Simulation summary

## NH2/NH-terminated amorphous Si3N4 (4.3 NH2/nm², 4.3 NH/nm²), reaction N-H* + SiMe3(OMe) → N-SiMe3* + MeOH (SiMe3(OMe) = methoxytrimethylsilane), 1.16 nm² cell, gas at 10 Pa
transition-state theory on HSE06-D3(BJ)//r2SCAN+rVV10 results
remark: r2SCAN+rVV10 missed its lab check on sticking probabilities; a higher saddle may lie on the way; its edge-sharing tetrahedra may be unusually reactive; one patch of a glass that a learned potential made; the slab has a lower form
lg(r_net / s⁻¹) per site, competing pathways excluded, T = 150 °C: -10.0
lg(r_net / s⁻¹) per site, competing pathways excluded, T = 250 °C: -8.7
lg(r_net / s⁻¹) per site, competing pathways excluded, T = 350 °C: -7.7
lg(r_net / s⁻¹) per site, competing pathways excluded, T = 450 °C: -7.0

## a-SiO2 with a surface OH coverage of 4.1 per nm², reaction Mo(CO)6 → Mo(CO)5* + CO at a full inhibitor layer of 1,2,4-triazole (bound by triazole + OH* → C2H2N3* + H2O; 3.4 per nm²), less one molecule per cell,, 1.45 nm² cell, gas at 10 Pa
transition-state theory on rev-vdW-DF2//r2SCAN+rVV10 results
remark: not checked against measurements; one patch of a glass that a learned potential made; the slab has a lower form; with estimated vibrations
lg(r_net / s⁻¹) per site, competing pathways excluded, T = 150 °C: -15.3
lg(r_net / s⁻¹) per site, competing pathways excluded, T = 250 °C: -12.4
lg(r_net / s⁻¹) per site, competing pathways excluded, T = 350 °C: -10.5

## a-Al2O3 with a surface OH coverage of 7.2 per nm², reaction CHO2* + H* → HCOOH at a full inhibitor layer of HCOOH (bound by HCOOH + OH* → CHO2* + H2O; 4.5 per nm²), 1.11 nm² cell
transition-state theory on ωB97M-V//r2SCAN+rVV10 results
remark: r2SCAN+rVV10 missed its lab check on layers' densities and losses; one patch of a glass that a learned potential made; other bonds change too; the loss may only thin the layer; the slab has a lower form
lg(r_net / s⁻¹) per site, competing pathways excluded, T = 150 °C: 0.1
lg(r_net / s⁻¹) per site, competing pathways excluded, T = 250 °C: 2.8
lg(r_net / s⁻¹) per site, competing pathways excluded, T = 350 °C: 4.5
lg(r_net / s⁻¹) per site, competing pathways excluded, T = 450 °C: 5.7

## bare amorphous HfO2 surface, reaction [C4H9S]* + MoCl5 → Cl* + [C4H9S]MoCl4 at a full inhibitor layer of butanethiol (bound by BuSH → C4H9S* + H*; 0.8 per nm²), 1.19 nm² cell, gas at 10 Pa
transition-state theory on optB88-vdW//r2SCAN+rVV10 results
remark: not checked against measurements; one patch of a glass that a learned potential made; with estimated vibrations
lg(r_net / s⁻¹) per site, competing pathways excluded, T = 250 °C: 1.6
lg(r_net / s⁻¹) per site, competing pathways excluded, T = 400 °C: 3.8
lg(r_net / s⁻¹) per site, competing pathways excluded, T = 550 °C: 4.0

## bare ruthenium(0001), reaction [C5HF6O2]* + Ru(EtCp)2 → EtCp* + [C5HF6O2]Ru(EtCp)* (Ru(EtCp)2 = bis(ethylcyclopentadienyl)ruthenium) at a full inhibitor layer of hexafluoroacetylacetone (enol) (bound by Hhfac → C5HO2F6* + ½ H2; 2.5 per nm²), 1.57 nm² cell, gas at 10 Pa
transition-state theory on optB88-vdW//r2SCAN+rVV10 results
remark: not checked against measurements; from a constrained structure, not a true saddle; its electronic state is in doubt; the final products' energy is unknown; with estimated vibrations
lg(r_net / s⁻¹) per site, competing pathways excluded, T = 150 °C: -61.3
lg(r_net / s⁻¹) per site, competing pathways excluded, T = 250 °C: -49.9
lg(r_net / s⁻¹) per site, competing pathways excluded, T = 350 °C: -42.1

## hydroxylated monoclinic ZrO2(-111), with 4.5 bridging OH per nm², reaction [C5H13O2Si]* + HfCl4 → Cl* + [C5H13O2Si]HfCl3* at a full inhibitor layer of trimethoxy(propyl)silane (bound by Si(nPr)(OMe)3 + H* → SiC5H13O2* + CH4O; 2.3 per nm²), 1.33 nm² cell, gas at 10 Pa
transition-state theory on HSE06-D3(BJ)//r2SCAN+rVV10 results
remark: not checked against measurements; from a constrained structure, not a true saddle; in the adsorbed product the ligand only bridges to the surface; other bonds change too; the constraint may raise the top; the product can fall back, so it assumes a further step that takes 1 s; with estimated vibrations
lg(r_net / s⁻¹) per site, competing pathways excluded, T = 150 °C: -8.2
lg(r_net / s⁻¹) per site, competing pathways excluded, T = 250 °C: -9.4
lg(r_net / s⁻¹) per site, competing pathways excluded, T = 350 °C: -10.1

## bare molybdenum(110), reaction Mo(PhEt)2 → Mo(PhEt)* + PhEt* (Mo(PhEt)2 = bis(ethylbenzene)molybdenum) at a full inhibitor layer of pyridine (bound by pyridine → C5H4N* + ½ H2; 4.6 per nm²), 1.54 nm² cell, gas at 10 Pa
transition-state theory on r2SCAN+rVV10 results
remark: not checked against measurements; a structure isn't fully relaxed; a surface atom is drawn up, over an unknown barrier; from a constrained structure, not a true saddle; the final products' energy is unknown; with estimated vibrations
lg(r_net / s⁻¹) per site, competing pathways excluded, T = 150 °C: -76.0
lg(r_net / s⁻¹) per site, competing pathways excluded, T = 250 °C: -61.6
lg(r_net / s⁻¹) per site, competing pathways excluded, T = 350 °C: -51.9

## clean C54-TiSi2(001), reaction MoO2Cl2 → MoO2Cl* + Cl* at a full inhibitor layer of 3-hexyne (bound by hexyne → C6H9* + H*; 2.6 per nm²), less one molecule per cell,, 1.57 nm² cell, gas at 10 Pa
transition-state theory on r2SCAN+rVV10 results
remark: not checked against measurements; the product can fall back, so it assumes a further step that takes 1 s; the slab has a lower form; with estimated vibrations
lg(r_net / s⁻¹) per site, competing pathways excluded, T = 250 °C: -10.4
lg(r_net / s⁻¹) per site, competing pathways excluded, T = 400 °C: -8.0
lg(r_net / s⁻¹) per site, competing pathways excluded, T = 550 °C: -6.6

## bare copper(111), reaction AlH3(NMe3) → AlH3* + NMe3* (AlH3(NMe3) = trihydrido(trimethylamine)aluminium), 0.88 nm² cell, gas at 10 Pa
transition-state theory on rev-vdW-DF2//r2SCAN+rVV10 results
remark: this method missed its lab check on sticking probabilities; the product can fall back, so it assumes a further step that takes 1 s; the saddle may be that of another motion; with estimated vibrations
lg(r_net / s⁻¹) per site, competing pathways excluded, T = 150 °C: -3.3
lg(r_net / s⁻¹) per site, competing pathways excluded, T = 250 °C: -2.8
lg(r_net / s⁻¹) per site, competing pathways excluded, T = 350 °C: -3.7
lg(r_net / s⁻¹) per site, competing pathways excluded, T = 450 °C: -4.9

## bare W(110), reaction MoCl5 → MoCl4* + Cl* at a full inhibitor layer of 2,2,6,6-tetramethyl-3,5-heptanedione (enol) (bound by Hthd → C11H19O2* + ½ H2; 1.3 per nm²), less one molecule per cell,, 1.48 nm² cell, gas at 10 Pa
transition-state theory on rev-vdW-DF2//r2SCAN+rVV10 results
remark: not checked against measurements; an unconfirmed saddle; other bonds change too; with estimated vibrations
lg(r_net / s⁻¹) per site, competing pathways excluded, T = 250 °C: 4.1
lg(r_net / s⁻¹) per site, competing pathways excluded, T = 400 °C: 4.1
lg(r_net / s⁻¹) per site, competing pathways excluded, T = 550 °C: 4.0

## Cu native-oxide surrogate, Cu2O(100) with 5.6 bridging OH per square nanometer, reaction O-H* + MoCl5 → O-MoCl4* + HCl at a full inhibitor layer of ethanol (bound by EtOH + OH* → C2H5O* + H2O; 5.6 per nm²), less one molecule per cell,, 1.43 nm² cell, gas at 10 Pa
transition-state theory on HSE06-D3(BJ)//r2SCAN+rVV10 results
remark: not checked against measurements; an unconfirmed saddle; its electronic state is in doubt; the separated products may be too high; with estimated vibrations
lg(r_net / s⁻¹) per site, competing pathways excluded, T = 250 °C: 3.2
lg(r_net / s⁻¹) per site, competing pathways excluded, T = 400 °C: 4.0
lg(r_net / s⁻¹) per site, competing pathways excluded, T = 550 °C: 3.8

## TiN (100), bare, reaction Ru(dmbd)(CO)3 → Ru(dmbd)(CO)2* + CO* (Ru(dmbd)(CO)3 = tricarbonyl(2,3-dimethylbutadiene)ruthenium) at a full inhibitor layer of butylphosphonic acid (bound by BuPO3H2 → PC4H10O3* + ½ H2; 5.6 per nm²), less one molecule per cell,, 1.78 nm² cell, gas at 10 Pa
transition-state theory on rev-vdW-DF2//r2SCAN+rVV10 results
remark: not checked against measurements; from a constrained structure, not a true saddle; its electronic state is in doubt; the final products' energy is unknown; with estimated vibrations
lg(r_net / s⁻¹) per site, competing pathways excluded, T = 150 °C: -55.6
lg(r_net / s⁻¹) per site, competing pathways excluded, T = 250 °C: -45.5
lg(r_net / s⁻¹) per site, competing pathways excluded, T = 350 °C: -38.6